Within optB88-vdW//rev-vdW-DF2, diene decoordination Ru(dmbd)(CO)3* → Ru(CO)3* + dmbd* on CO-covered Ru(0001) (3.8 nm⁻²) (1.59 nm² cell, dmbd: 2,3-dimethylbutadiene) (remark: the same calculation in rev-vdW-DF2 missed its lab check on clean surfaces' barriers; a ligand is bound by another atom than usual; an adsorbed state may be short-lived; the barrier may be far too high, as the top wasn't joined to the reactant; no saddle, as the path falls straight to the products) is found to have an energy of the highest point on the proposed path relative to the adsorbed reactant of 0.74 eV. the reaction SiH2Cl2* → SiHCl2* + H* on Ru/Si-terminated CsCl-type RuSi(110) precovered with 16.5 Ru per nm² (0.97 nm² cell) was studied in r2SCAN+rVV10//rev-vdW-DF2 (remark: the same calculation in rev-vdW-DF2 missed its lab check on clean surfaces' barriers; the program warned about an electronic state; an adsorbed state may be short-lived; it may split as it lands; the surface itself rearranges; no saddle was found on the path; further bonds break past the saddle), where its energy of the highest point on the proposed path relative to the adsorbed reactant equals 0.12 eV. the reaction Sc(MeCp)3* → Sc(MeCp)2* + (MeCp)* on Al/Sc-terminated Al3Sc(111) precovered with 2.0 (MeCp) per nm² (2.03 nm² cell) was studied in optB88-vdW//rev-vdW-DF2 (remark: the same calculation in rev-vdW-DF2 missed its lab check on clean surfaces' barriers; the surface itself rearranges; the barrier may be too high, as the path starts above the reactants' lowest state; the layer rearranges into a higher form than its reference, and a lower one may exist; no saddle, and the path may rise further), where its energy of the highest point on the proposed path relative to the adsorbed reactant equals 0.46 eV. Within RPBE//rev-vdW-DF2, Hf(NH)I3(a) → HfI3(a) + NH(a), HfN(100), Hf/N termination (remark: no saddle was found on the path) is found to have an energy of the highest point on the proposed path relative to the adsorbed reactant of 2.40 eV. the reaction Al(N(CH3)2)2(Me-amd)* → Al(N(CH3)2)(Me-amd)* + N(CH3)2* on Al-terminated NiAl(100) (Me-amd: N,N'-dimethylacetamidinate) was studied in rev-vdW-DF2 (remark: this method missed its lab check; the barrier may be far too high, as the path may not begin at the reactant's lowest pose; no saddle, as the path falls straight to the products), where its energy of the highest point on the proposed path relative to the adsorbed reactant equals 0.79 eV and its top of the proposed energy profile, with the gas-phase reactant as the zero of energy equals -3.24 eV. Within optB88-vdW//rev-vdW-DF2, the reaction SiH3N(CH3)2* → N(CH3)2* + SiH3* on Si-terminated C54-TiSi2(111) precovered with 3.7 N(CH3)2 per nm² (1.36 nm² cell) (remark: the same calculation in rev-vdW-DF2 missed its lab check on clean surfaces' barriers; an adsorbed state may be short-lived; it may split as it lands; the layer rearranges into a higher form than its reference, and a lower one may exist; the barrier may be far too high, as the top wasn't joined to the reactant; no saddle, as the path falls straight to the products) is found to have an energy of the highest point on the proposed path relative to the adsorbed reactant of 1.11 eV. the reaction Mo(CO)5* → Mo(CO)4* + CO* on Mo/Si-terminated tetragonal MoSi2(110) was studied in r2SCAN+rVV10//rev-vdW-DF2 (remark: the same calculation in rev-vdW-DF2 missed its lab check; a pose with a barely broken bond is lower; the barrier may be far too high, as the path may not begin at the reactant's lowest pose; no saddle, as the path falls straight to the products), where its energy of the highest point on the proposed path relative to the adsorbed reactant equals 0.27 eV. Within rev-vdW-DF2, loss of CH3 from adsorbed Al(CH3)2Cl, giving Al(CH3)Cl* and CH3*, on Al-terminated Al3Ti(110) already carrying 3.6 CH3CH(CH3)O per nm² (1.4 nm² cell) (remark: this method missed its lab check on clean surfaces' barriers; the layer rearranges into a higher form than its reference, and a lower one may exist; an adsorbed state may be short-lived; no saddle, and the path may rise further) is found to have an energy of the highest point on the proposed path relative to the adsorbed reactant of 0.39 eV. the reaction Al(CH3)2Cl* → Al(CH3)Cl* + CH3* on Al-terminated Al3Ta(110) precovered with 8.6 Cl per nm² (1.4 nm² cell) was studied in optB88-vdW//rev-vdW-DF2 (remark: the same calculation in rev-vdW-DF2 missed its lab check on clean surfaces' barriers; the surface itself rearranges; an adsorbed state may be short-lived; the layer has a lower arrangement that the search missed; may include a further rebuilding of the surface; no saddle, and the path may rise further; the reactant is unbound in this method, so this means little), where its energy of the highest point on the proposed path relative to the adsorbed reactant equals 0.08 eV. the reaction AlH3(N(CH3)3)* → AlH3* + N(CH3)3* on Al-terminated γ-TiAl(110) precovered with 3.7 CH3CH(CH3)O per nm² (1.37 nm² cell) was studied in rev-vdW-DF2 (remark: this method missed its lab check on clean surfaces' barriers; the layer rearranges into a higher form than its reference, and a lower one may exist; it may split as it lands; the search may have missed a lower arrangement of the layer; the barrier may be far too high, as the top wasn't joined to the reactant; no saddle, as the path falls straight to the products), where its energy of the highest point on the proposed path relative to the adsorbed reactant equals 0.80 eV. the surface reaction SiH4* → SiH3* + H* over Mo(110) in the presence of 1.7 adsorbed acac groups per nm² (1.75 nm² cell, acac: acetylacetonate) was studied in RPBE//rev-vdW-DF2 (remark: the layer rearranges into a higher form than its reference, and a lower one may exist; an adsorbed state may be short-lived; it may split as it lands; the search may have missed a lower arrangement of the layer; no saddle, as the path falls straight to the products; the top lies below the separated reactants or products), where its energy of the highest point on the proposed path relative to the adsorbed reactant equals -0.04 eV. Within optB88-vdW//rev-vdW-DF2, the reaction Cu(CF3C(O)CC(CF3)O)(cod)* → Cu(cod)* + CF3C(O)CC(CF3)O* on Cu(111) (cod: 1,5-cyclooctadiene) (remark: the same calculation in rev-vdW-DF2 missed its lab check; no saddle, as the path falls straight to the products; the top lies below the separated reactants or products) is found to have an energy of the highest point on the proposed path relative to the adsorbed reactant of 0.00 eV. the reaction cyclo[CH(SiI2)CHCHCHCH]* → cyclo[CH(SiI)CHCHCHCH]* + I* on Co/Si-terminated CoSi2(110) was studied in optB88-vdW//rev-vdW-DF2 (remark: the same calculation in rev-vdW-DF2 missed its lab check; no saddle, as the path falls straight to the products; the top lies below the separated reactants or products), where its energy of the highest point on the proposed path relative to the adsorbed reactant equals -0.09 eV. the dissociation of adsorbed Ir(MeCp)(cyclo[CCH2CH2CHCHCH2CH2CH]) into adsorbed Ir(MeCp) and adsorbed cyclo[CCH2CH2CHCHCH2CH2CH] on iridium(100) was studied in r2SCAN+rVV10//rev-vdW-DF2 (remark: the same calculation in rev-vdW-DF2 missed its lab check; an adsorbate's ring lies on the surface, and has nearly left its metal; a much lower path may exist; no saddle, and the path may rise further), where its energy of the highest point on the proposed path relative to the adsorbed reactant equals 1.08 eV. the reaction Cu(CH3N(CH2)CH2CH(CH3)O)(dmap)* → Cu(dmap)* + CH3N(CH2)CH2CH(CH3)O* on Al/Cu-terminated θ-CuAl2(101) (dmap: 1-dimethylamino-2-propoxide) was studied in r2SCAN+rVV10//rev-vdW-DF2 (remark: the same calculation in rev-vdW-DF2 missed its lab check; the surface itself rearranges; no saddle was found on the path; the top lies below the separated reactants or products), where its energy of the highest point on the proposed path relative to the adsorbed reactant equals -0.14 eV. the reaction MoP(PF3)3* → Mo(PF3)3* + P* on Mo/N-terminated β-Mo2N(001) was studied in rev-vdW-DF2 (remark: this method missed its lab check; the program warned about an electronic state; no saddle was found on the path), where its energy of the highest point on the proposed path relative to the adsorbed reactant equals 0.20 eV.